{"formula": "C₂Cl₄N₃P", "sg": "Cmcm", "xc": "r²SCAN+rVV10", "Cl 3p orbital occupancy per atom": 5.1, "occupied Cl 3p band center relative to the valence band maximum [eV]": -2.55}
{"formula": "SrRuIrGa2", "sg": "I-4m2", "xc": "r2SCAN meta-GGA", "V/N [Å³ per atom]": 19}
{"formula": "cerium uranium neptunium nitride Ce₂UNpN₆", "sg": "P2₁/c", "xc": "r2SCAN meta-GGA", "Ce 5d PDOS at EF (states/eV/Ce atom)": 0.038, "Ce 4f PDOS at EF (states/eV/Ce atom)": 0.77, "U 6d PDOS at EF (states/eV/U atom)": 0.019, "U 5f PDOS at EF (states/eV/U atom)": 0.67, "Np 6d PDOS at EF (states/eV/Np atom)": 0.012, "Np 5f PDOS at EF (states/eV/Np atom)": 0.25}
{"formula": "Hf3C2As", "sg": "P63/mmc", "xc": "r2SCAN meta-GGA", "ωp [eV]": 4.44, "vF,rms [×10⁵ m/s]": 6.23, "interconnect figure of merit ρλ [×10⁻¹⁶ Ω m²]": 16.0, "minimum plasma frequency [eV]": 2.22, "highest plasma frequency ωp in any direction [eV]": 5.21, "best-axis ρλ [×10⁻¹⁶ Ω m²]": 11.7}
{"formula": "lutetium cobalt phosphide LuCo₅P₃", "sg": "Pnma", "xc": "r2SCAN meta-GGA", "Vzz at the Lu nucleus [×10²¹ V/m²]": -4.08, "EFG asymmetry parameter η at the Lu site": 0.89, "magnitude of CQ(Lu) [MHz]": 344, "maximum lutetium nuclear quadrupole resonance (NQR) frequency [MHz]": 67.4}
{"formula": "Mg2Ti2Rh3", "sg": "R-3m", "xc": "r2SCAN meta-GGA", "remark": "metallic, and in good metals electrons carry most of the heat", "ratio of bulk to shear moduli (K/G)": 2.32, "compressional wave velocity [km/s]": 5.27, "speed of sound (transverse waves) [km/s]": 2.76, "average speed of sound [km/s]": 3.08, "Debye temperature θD [K]": 360, "minimum lattice thermal conductivity [W m⁻¹ K⁻¹]": 0.92}
{"formula": "lanthanum palladium phosphide LaPd₅P", "sg": "P4/mmm", "xc": "r2SCAN meta-GGA", "mean net atomic charge of La from Bader analysis [e]": 1.48, "mean net atomic charge of Pd from Bader analysis [e]": -0.29, "mean net atomic charge of P from Bader analysis [e]": -0.05}
{"formula": "rubidium thallium fluoride RbTl₄F₁₂", "sg": "Im3̄m", "xc": "r2SCAN meta-GGA", "wavelength of the dip in R(λ) [nm]": 560, "reflectivity at the dip wavelength [%]": 0.0}
{"formula": "intermetallic Au₄GaBi", "sg": "C2/m", "xc": "r2SCAN meta-GGA", "real part of the dielectric constant at a wavelength of 633 nm": -14, "imaginary part of the dielectric function at 633 nm": 25}
{"formula": "calcium silver fluoride CaAg₄F₇", "sg": "P1̄", "xc": "r2SCAN meta-GGA", "total magnetic moment per atom [μ_B/atom]": 0.0}
{"formula": "ordered K₀.₅Na₀.₅AgI₂", "sg": "I222", "xc": "r²SCAN+rVV10", "Ag–I nearest-neighbor distance [Å]": 2.69, "Na–I nearest-neighbor distance [Å]": 3.04, "K–I nearest-neighbor distance [Å]": 3.57}
{"formula": "IO₈P₂Rb", "sg": "C2/m", "xc": "r2SCAN meta-GGA", "DOS effective mass md* of the conduction band [m0]": 5.6, "Nc at 300 K [per cm³]": 3.4e+20, "energy separation between the two lowest conduction bands [eV]": 0.40, "mh [m0]": 2.9, "density of states effective mass of holes [m0]": 6.4, "effective density of states in the valence band at 300 K [per cm³]": 4.1e+20}
{"formula": "intermetallic Hf₃Ni₈Ga", "sg": "R3m", "xc": "r2SCAN meta-GGA", "elastic tensor component C11 [GPa]": 313, "elastic tensor component C12 [GPa]": 139, "elastic tensor component C13 [GPa]": 120, "elastic tensor component C33 [GPa]": 334, "elastic tensor component C44 [GPa]": 63.7, "elastic tensor component C14 [GPa]": -5.8}
{"formula": "intermetallic Mg₈Sn₂Bi", "sg": "C2/m", "xc": "r2SCAN meta-GGA", "σ_abs/V for a small spherical nanoparticle in water at λ = 400–700 nm [μm²/μm³]": 9.6, "σ_abs/V for a small spherical nanoparticle in water at λ = 700–1350 nm [μm²/μm³]": 3.4}
{"formula": "C₁₈H₂₀CuN₆O₈", "sg": "P1̄", "xc": "r²SCAN+rVV10", "mean net atomic charge of Cu from Bader analysis [e]": 1.26, "mean net atomic charge of C from Bader analysis [e]": 0.46, "mean net atomic charge of O from Bader analysis [e]": -1.26, "mean net atomic charge of N from Bader analysis [e]": -0.99, "mean net atomic charge of H from Bader analysis [e]": 0.33}
{"formula": "intermetallic Sc₄Co₃Pt", "sg": "Pmmm", "xc": "r2SCAN meta-GGA", "saturation magnetisation μ_0M_s [T]": 0.10, "spin polarization ratio at the Fermi level [%]": 44}
{"formula": "intermetallic SrPd₂Pt₃", "sg": "P6/mmm", "xc": "r2SCAN meta-GGA", "mean net atomic charge of Sr from Bader analysis [e]": 1.47, "mean net atomic charge of Pd from Bader analysis [e]": -0.13, "mean net atomic charge of Pt from Bader analysis [e]": -0.40}
{"formula": "cesium tungsten bromide Cs₃WBr₈", "sg": "Cmc2₁", "xc": "r²SCAN+U+rVV10", "saturation magnetisation μ_0M_s [T]": 0.026}
{"formula": "La₄N₂Sb₂Se", "sg": "C2/m", "xc": "HSE06 hybrid DFT", "computed electronic band gap [eV]": 0.0}
{"formula": "cesium cerium tantalum oxide CsCeTa₂O₇", "sg": "P4/mmm", "xc": "r²SCAN+U", "magnitude of CQ(Ta) [MHz]": 1219, "maximum tantalum nuclear quadrupole resonance (NQR) frequency [MHz]": 261}
{"formula": "yttrium ruthenium phosphide YRu₄P₃", "sg": "P4/mmm", "xc": "r2SCAN meta-GGA", "mean ε2 over 800–2500 nm (interband only, no Drude term)": 32}
{"formula": "Ge₂SbTe₄", "sg": "C2/m", "xc": "r²SCAN+rVV10", "ħω_p (intraband, unscreened) [eV]": 3.02, "minimum Drude plasma frequency over polarization directions [eV]": 2.72, "lowest-energy plasmon [eV]": 16.40, "αs (opaque sample) [%]": 45, "daylight transmittance of a 10 nm film [%]": 13, "hyperbolic bandwidth [eV]": 0.00}
{"formula": "intermetallic Sr₃CaCu", "sg": "Pm3̄m", "xc": "r2SCAN meta-GGA", "formation energy from the elements [eV/atom]": 0.0}
{"formula": "SiAs4Se8", "sg": "F-43m", "xc": "r²SCAN+rVV10", "compression modulus [GPa]": 41}
{"formula": "intermetallic Sr₃AlBi₃", "sg": "Cmce", "xc": "r²SCAN+rVV10", "elastic tensor component C11 [GPa]": 62.5, "elastic tensor component C12 [GPa]": 20.5, "elastic tensor component C13 [GPa]": 16.4, "elastic tensor component C22 [GPa]": 62.3, "elastic tensor component C23 [GPa]": 21.1, "elastic tensor component C33 [GPa]": 71.4}
{"formula": "Sc9In2Ga", "sg": "P4/mmm", "xc": "r2SCAN meta-GGA", "Vzz at the In nucleus [×10²¹ V/m²]": 0.38, "EFG asymmetry parameter η at the In site": 0.00, "magnitude of CQ(In) [MHz]": 7.04, "maximum indium nuclear quadrupole resonance (NQR) frequency [MHz]": 1.17, "Vzz at the Ga nucleus [×10²¹ V/m²]": -0.59, "EFG asymmetry parameter η at the Ga site": 0.00}
{"formula": "dysprosium platinum silicide DyPt₂Si₂", "sg": "P4/nmm", "xc": "r2SCAN meta-GGA", "wavelength of the dip in R(λ) [nm]": 460, "reflectivity at the dip wavelength [%]": 35}
{"formula": "cobalt ruthenium antimonide CoRuSb₄", "sg": "P2/m", "xc": "r2SCAN meta-GGA", "average QTAIM atomic volume of Ru [Å^3]": 18.4, "average QTAIM atomic volume of Co [Å^3]": 13.2, "average QTAIM atomic volume of Sb [Å^3]": 23.3}
{"formula": "MgCoSi", "sg": "Pnma", "xc": "r2SCAN meta-GGA", "spectral reflectance R(λ) at 450 nm [%]": 51, "spectral reflectance R(λ) at 550 nm [%]": 50, "spectral reflectance R(λ) at 633 nm [%]": 49, "spectral reflectance R(λ) at 650 nm [%]": 49}
{"formula": "ordered Ba₀.₅Ca₀.₅Si", "sg": "Pmc2₁", "xc": "r2SCAN meta-GGA", "modulus of rigidity (G) [GPa]": 26.4, "Young's modulus of elasticity [GPa]": 64.9, "Poisson's ratio ν": 0.23, "mass density [g/cm3]": 3.46, "bulk modulus −V(∂P/∂V) [GPa]": 38.3, "Ranganathan–Ostoja-Starzewski anisotropy index": 0.70}
{"formula": "Sc₅Se₄Si", "sg": "I4/m", "xc": "r2SCAN meta-GGA", "average QTAIM atomic volume of Sc [Å^3]": 11.5, "average QTAIM atomic volume of Si [Å^3]": 30.2, "average QTAIM atomic volume of Se [Å^3]": 29.3}
{"formula": "Ta3Mo5", "sg": "R-3m", "xc": "r2SCAN meta-GGA", "first-neighbor distance r(Mo–Mo) [Å]": 2.74, "Ta–Mo nearest-neighbor distance [Å]": 2.74}